When interstitial P in the subsurface of Ni/Si-terminated NiSi(111) (axes b < a < c, 1.3 P atoms/nm², most stable site up to 2.15 Å deep) is calculated with rev-vdW-DF2 (remark: this method missed its lab check on pure metals; metastable, as a structure with a displaced host atom lies over 1 eV lower), the absorption energy (P taken from gaseous PH3 minus 3/2 H2, negative if exothermic) is 2.11 eV and the energy relative to P on the surface is 3.41 eV.